Simulation summary

PBEsol predicts that a freestanding [111]-oriented nanowire, 0.56 nm in diameter, of Ni in No. 225 (14-atom repeat unit) has an average relaxation-induced bond strain with respect to the ideal as-cut geometry of -2.9 % and a maximum internuclear distance across the wire of 4.8 Å.